Computed values

Bi₃CuGeSe₇ [P6₃] by MACE-MPA-0 (machine-learned potential) => elastic stiffness constant C44 10.93 GPa, highest zone-center phonon frequency of the computed cell 265.3 cm^-1, isotropic Poisson ratio (VRH) 0.281, polycrystalline longitudinal sound velocity 2.320 km/s, polycrystalline transverse sound velocity 1.280 km/s, Debye temperature derived from elastic moduli 140.3 K
Ag₅Al₄ [I4/mmm] by PET-OMat-S (machine-learned potential) => elastic stiffness constant C44 28.00 GPa, highest zone-center phonon frequency of the computed cell 287.4 cm^-1, isotropic Poisson ratio (VRH) 0.377, polycrystalline longitudinal sound velocity 4.131 km/s, polycrystalline transverse sound velocity 1.837 km/s, Debye temperature derived from elastic moduli 240.7 K
Co₇Ni₂Cu [P3m1] by MACE-MPA-0 (machine-learned potential) => elastic stiffness constant C44 69.99 GPa, isotropic Poisson ratio (VRH) 0.303
Al2Se2Te [I41md] by PET-OMAD-S+D3(BJ) (machine-learned potential) => elastic stiffness constant C44 23.21 GPa, isotropic Poisson ratio (VRH) 0.215, polycrystalline longitudinal sound velocity 3.455 km/s, polycrystalline transverse sound velocity 2.083 km/s, Debye temperature derived from elastic moduli 230.9 K
RbTlZn2Sb2 [P-3m1] by MACE-MPA-0 (machine-learned potential) => elastic stiffness constant C44 12.53 GPa, isotropic Poisson ratio (VRH) 0.269, polycrystalline longitudinal sound velocity 2.936 km/s, polycrystalline transverse sound velocity 1.651 km/s, Debye temperature derived from elastic moduli 171.0 K
Y₄SnC₂Bi [P6̄m2] by MACE-MPA-0 (machine-learned potential) => elastic stiffness constant C44 36.87 GPa, isotropic Poisson ratio (VRH) 0.272, polycrystalline longitudinal sound velocity 4.439 km/s, polycrystalline transverse sound velocity 2.485 km/s, Debye temperature derived from elastic moduli 290.4 K
SbP₃ [R3] by LDA => elastic stiffness constant C44 40.64 GPa, isotropic Poisson ratio (VRH) 0.321, polycrystalline longitudinal sound velocity 3.985 km/s, polycrystalline transverse sound velocity 2.046 km/s, Debye temperature derived from elastic moduli 245.7 K
V₃PO₇ [R3m] by SevenNet-l3i5 (machine-learned potential) => elastic stiffness constant C44 48.53 GPa, isotropic Poisson ratio (VRH) 0.395, polycrystalline longitudinal sound velocity 6.889 km/s, polycrystalline transverse sound velocity 2.873 km/s, Debye temperature derived from elastic moduli 418.0 K
MnCo₃ [I4/mmm] by MACE-MPA-0 (machine-learned potential) => elastic stiffness constant C44 121.6 GPa, isotropic Poisson ratio (VRH) 0.268, polycrystalline longitudinal sound velocity 5.299 km/s, polycrystalline transverse sound velocity 2.985 km/s, Debye temperature derived from elastic moduli 441.5 K
Al₈Si [I4/mmm] by PET-OMat-S (machine-learned potential) => elastic stiffness constant C44 26.08 GPa, isotropic Poisson ratio (VRH) 0.352, polycrystalline longitudinal sound velocity 6.305 km/s, polycrystalline transverse sound velocity 3.012 km/s, Debye temperature derived from elastic moduli 399.2 K
Ti₃VFe₄ [P4/mmm] by MACE-MPA-0 (machine-learned potential) => elastic stiffness constant C44 87.61 GPa, isotropic Poisson ratio (VRH) 0.273, polycrystalline longitudinal sound velocity 6.573 km/s, polycrystalline transverse sound velocity 3.672 km/s, Debye temperature derived from elastic moduli 521.8 K
La₂VAsO₈ [I4̄m2] by PET-MAD-S 1.6 (machine-learned potential) => elastic stiffness constant C44 37.41 GPa, highest zone-center phonon frequency of the computed cell 828.2 cm^-1, isotropic Poisson ratio (VRH) 0.355, polycrystalline longitudinal sound velocity 5.635 km/s, polycrystalline transverse sound velocity 2.672 km/s, Debye temperature derived from elastic moduli 362.3 K
Mo₂Ni [I4/mcm] by MACE-MPA-0 (machine-learned potential) => elastic stiffness constant C44 82.15 GPa, isotropic Poisson ratio (VRH) 0.432, polycrystalline longitudinal sound velocity 5.447 km/s, polycrystalline transverse sound velocity 1.883 km/s, Debye temperature derived from elastic moduli 265.2 K
TaPd₂Cu [I4/mmm] by PET-OMAD-S (machine-learned potential) => elastic stiffness constant C44 95.24 GPa, isotropic Poisson ratio (VRH) 0.337
ordered Mg₀.₂Cd₀.₄Hg₀.₄S [I4̄m2] by PET-OMat-S (machine-learned potential) => elastic stiffness constant C44 25.47 GPa, isotropic Poisson ratio (VRH) 0.351, polycrystalline longitudinal sound velocity 3.798 km/s, polycrystalline transverse sound velocity 1.821 km/s, Debye temperature derived from elastic moduli 206.3 K
ZrTiGe [P6̄2m] by SevenNet-l3i5 (machine-learned potential) => elastic stiffness constant C44 54.56 GPa, highest zone-center phonon frequency of the computed cell 264.4 cm^-1, energy of mixing ΔE_mix (reference states: Zr₂Ge and Ti₂Ge, both in space group P6̄2m) 119.7 meV atom⁻¹, isotropic Poisson ratio (VRH) 0.370, polycrystalline longitudinal sound velocity 5.097 km/s, polycrystalline transverse sound velocity 2.316 km/s